formula  case  theory  remark  result
O adatom overlayer on Ru(0001)  A = 1.02 nm²  rev-vdW-DF2  -  average formation energy per adsorbate with respect to O2 gas, 13.8 adsorbates/nm² -2.41 eV; average formation energy per adsorbate with respect to O2 gas, 15.7 adsorbates/nm² -2.28 eV
O adatom overlayer on Si-terminated TiSi2(111) (C54 phase)  A = 1.36 nm²  optB88-vdW//rev-vdW-DF2  not checked against measurements; the surface itself rearranges; may be far too high, as forms that rebuild the surface were set aside  average formation energy per adsorbate with respect to O2 gas, 17.6 adsorbates/nm² -4.04 eV